DFT results

Formula; Symmetry; Case; Functional; Result
TiSe; Pnma; (001) surface plane, 12.5 Å thick; PW91; work function φ 4.03 eV
Li3Ag; Fm-3m; neutral Ag vacancy (V(Ag)), 32 atoms/cell; LAK; average DOS within approximately ±0.4 eV of the Fermi level 0.331 states/eV per atom